Simulation summary

CuWO4 (copper tungsten oxide) in P-1, +3% biaxial strain in the (010) plane, other dimensions held; CHGNet 0.3.0+D3(BJ) (machine-learned potential); energy relative to the unstrained structure: 12.24 meV atom⁻¹; mean biaxial stress (tension positive): 5.353 GPa